## LiInO2 (lithium indium oxide) (space group I41/amd, no. 141), neutral Li vacancy (V_{Li}), 32-atom supercell at +1.2% (001) epitaxial strain
GGA-PBEsol results
average outward displacement of the defect's nearest neighbors: 0.119 Å
maximum atomic displacement in the host lattice: 0.147 Å

## Ga3P2Sb (space group P3m1, no. 156), neutral Sb on the P site (Sb_{P}) (site 2 of 2), 24-site supercell
GGA-PBEsol results
average outward displacement of the defect's nearest neighbors: 0.170 Å
maximum atomic displacement in the host lattice: 0.182 Å

## Ge2Si (space group P3m1), neutral Si vacancy (site 2 of 2), under +4.5% of biaxial strain in the (0001) plane ({111} on the underlying cubic axes), 24-atom cell
GGA-PBEsol results
average outward displacement of the defect's nearest neighbors: -0.158 Å
maximum atomic displacement in the host lattice: 0.641 Å

## TaN (tantalum nitride) (space group P63/mmc, no. 194), neutral Ta vacancy (V_{Ta}), 36-site supercell
r²SCAN results
average outward displacement of the defect's nearest neighbors: 0.091 Å
maximum atomic displacement in the host lattice: 0.111 Å

## NbTiN2 (space group I41/amd, no. 141), neutral N vacancy (V_{N}), 32-site supercell
r²SCAN results
average outward displacement of the defect's nearest neighbors: -0.034 Å
maximum atomic displacement in the host lattice: 0.071 Å

## SnSi4C5 (space group Cm, no. 8), neutral C vacancy (V_{C}) (site 3 of 5), 30-site supercell
GGA-PBEsol results
average outward displacement of the defect's nearest neighbors: 0.009 Å
maximum atomic displacement in the host lattice: 0.109 Å

## MgS (space group P63mc), neutral Mg vacancy (site 2 of 4), 48-atom cell
GGA-PBEsol results
average outward displacement of the defect's nearest neighbors: 0.055 Å
maximum atomic displacement in the host lattice: 0.089 Å

## CaLaSn (space group P63/mmc), neutral Sn-on-Ca antisite, 36-atom cell
GGA-PBE results
average outward displacement of the defect's nearest neighbors: -0.125 Å
maximum atomic displacement in the host lattice: 0.332 Å